Calculated properties

At the rev-vdW-DF2 level, 4H-carborundum in P6_3mc, No. 186 (P63mc starting geometry) shows an energy relative to the R3m structure of 0.56 meV/atom.